Simulation summary

formula	space group	case	theory	computed band gap [eV]
chromium nitride	I4/mmm	+2.25% shear strain between [110] and [001]	PBE	0.00